Formula & Symmetry & System & Theory & Remark & Result \\
\hline
In$_2$Sc$_3$Se$_6$ & C2/m & (0 1 0) surface plane, t$_{film}$ = 5.8 Å & r2SCAN+SOC & - & density of states within about 0.2 eV of the Fermi level 0.763 states/eV per atom \\
Nb6Mo5Cu & Immm & (001) surface, 20.2 Å film & PBEsol & - & density of states within about 0.2 eV of the Fermi level 0.808 states/eV per atom \\
Hf3PdNi2Al3 & P-62m & (10-10) surface, 18.0 Å film & HSE12 & - & density of states within about 0.2 eV of the Fermi level 0.303 states/eV per atom \\
AgCuW & - & (100) thin film, approximately 11 Å thick, with Ni on the outermost Ag sites & HSE06 & - & density of states within about 0.2 eV of the Fermi level 0.401 states/eV per atom \\
Mg2Y3Au3Zn & Amm2 & (010) surface, 19.5 Å film & optB88-vdW & - & density of states within about 0.2 eV of the Fermi level 0.828 states/eV per atom \\
Ti3Co2Cu & P-3m1 & (11-20) surface, 8.4 Å film & PBEsol & - & density of states within about 0.2 eV of the Fermi level 1.091 states/eV per atom; largest spin moment on one atom 0.000 μB; spin polarisation near the Fermi level 17.28 % \\
HfNbS$_6$Sn & P312 & two-dimensional (2D) nanosheet, 1 ML & LDA & - & density of states within about 0.2 eV of the Fermi level 0.243 states/eV per atom \\
B$_3$Fe$_4$ & C2/c & (0 0 1) surface plane, t$_{film}$ = 11.1 Å & r2SCAN & - & density of states within about 0.2 eV of the Fermi level 0.487 states/eV per atom; spin polarisation near the Fermi level -14.11 %; largest spin moment on one atom 2.697 μB \\
CaF2-type NiSi$_2$ & - & (3 1 1) surface plane, t$_{film}$ = 14.6 Å & r2SCAN+rVV10 & - & density of states within about 0.2 eV of the Fermi level 0.190 states/eV per atom \\
PtY$_3$Zn$_2$ & P$\bar{3}$m1 & (10$\bar{1}$0) surface plane, t$_{film}$ = 8.5 Å & r2SCAN+SOC & - & density of states within about 0.2 eV of the Fermi level 0.746 states/eV per atom \\
Au$_2$BaBiIn & I$\bar{4}$m2 & (1 0 0) surface plane, t$_{film}$ = 9.4 Å & r2SCAN+D3(BJ)-ATM+SOC & - & density of states within about 0.2 eV of the Fermi level 0.452 states/eV per atom \\
Pd$_6$Sb$_2$Sn & P$\bar{6}$2m & - & r2SCAN & - & density of states within about 0.2 eV of the Fermi level 0.360 states/eV per atom \\
TiTaCu & P4/nmm & - & optB88-vdW & - & density of states within about 0.2 eV of the Fermi level 0.950 states/eV per atom \\
Ge$_3$Ti$_2$Zn & Amm2 & (0 1 0) surface plane, t$_{film}$ = 5.5 Å & r2SCAN & doubtful: the cells may differ in a second way, such as a distortion that only some of them made, so their differences needn't come from the stated change & density of states within about 0.2 eV of the Fermi level 0.930 states/eV per atom \\
Hf2MoPd & P4/mmm & (110) surface, 4.7 Å film & MS1 & - & density of states within about 0.2 eV of the Fermi level 1.133 states/eV per atom \\
In3Ga2Sn2 & C2/m & (100) surface, 10.2 Å film & HSE06 & - & density of states within about 0.2 eV of the Fermi level 0.411 states/eV per atom \\
Ag$_3$AlAu$_4$ & P4/mmm & (1 1 0) surface plane, t$_{film}$ = 10.5 Å & HSE06 & doubtful & density of states within about 0.2 eV of the Fermi level 0.240 states/eV per atom \\
InPY$_2$ & R$\bar{3}$m & (11$\bar{2}$0) surface plane, t$_{film}$ = 5.8 Å & r2SCAN & - & density of states within about 0.2 eV of the Fermi level 0.776 states/eV per atom \\
AuNiSn$_4$ & P4/mmm & - & BEEF-vdW & - & density of states within about 0.2 eV of the Fermi level 0.429 states/eV per atom \\
Al$_3$Ru$_2$ & I4/mmm & (1 1 0) surface plane, t$_{film}$ = 8.7 Å & HSE06 & - & density of states within about 0.2 eV of the Fermi level 0.264 states/eV per atom \\
Ag$_2$RuV & P4/nmm & (1 0 0) surface plane, t$_{film}$ = 8.8 Å & rev-vdW-DF2 & - & density of states within about 0.2 eV of the Fermi level 0.499 states/eV per atom \\
CuGe$_2$Hf & P4/nmm & - & PBEsol & - & density of states within about 0.2 eV of the Fermi level 0.393 states/eV per atom \\
ZrIn3 & - & (100) film, about 11 Å thick, with Pb for the outermost In & PBEsol & - & density of states within about 0.2 eV of the Fermi level 0.517 states/eV per atom \\
MoRu$_2$Si & P4/mmm & - & r2SCAN-L & - & density of states within about 0.2 eV of the Fermi level 0.575 states/eV per atom; mean Fermi velocity 5.285 10⁵ m/s \\
AgCu3Au4Sn4 & C2/m & (010) surface, 19.6 Å film & PBEsol & doubtful: the k-mesh, or the interpolation on it, may be too coarse & density of states within about 0.2 eV of the Fermi level 0.414 states/eV per atom \\
Sc3BiTe2 & - & (001) film, about 12 Å thick (on the ordered crystal's own axes) & LDA & - & density of states within about 0.2 eV of the Fermi level 0.801 states/eV per atom \\
Al$_2$NbTa$_2$ & P4/mbm & - & TM & - & density of states within about 0.2 eV of the Fermi level 0.338 states/eV per atom \\
V5Ru2 & C2/m & (100) surface, 9.3 Å film & r2SCAN & - & density of states within about 0.2 eV of the Fermi level 0.993 states/eV per atom \\
Ag$_3$Au$_2$Y$_3$ & P$\bar{6}$2m & (10$\bar{1}$0) surface plane, t$_{film}$ = 19.1 Å & TM & - & density of states within about 0.2 eV of the Fermi level 0.742 states/eV per atom \\
PSZr & P4/nmm & (1 0 0) surface plane, t$_{film}$ = 8.9 Å & r2SCAN & - & density of states within about 0.2 eV of the Fermi level 0.515 states/eV per atom \\
Hf2Zn2Ga & P4/mbm & (100) surface, 6.4 Å film & r2SCAN & - & density of states within about 0.2 eV of the Fermi level 0.566 states/eV per atom \\
C$_2$CaRhRu & I$\bar{4}$m2 & (1 0 0) surface plane, t$_{film}$ = 3.7 Å & SOGGA & - & density of states within about 0.2 eV of the Fermi level 0.334 states/eV per atom \\